DFT results

*C2H2 → *CHC + *H over Ru(0001) by rev-vdW-DF2 (remark: not checked against measurements) -> reaction energy (each species adsorbed separately) -0.07 eV